Computed values

r2SCAN run on orthorhombic Mg₄YAg intermetallic (Pmma, #51) finished: average DOS within approximately ±0.4 eV of the Fermi level = 0.460 states/eV per atom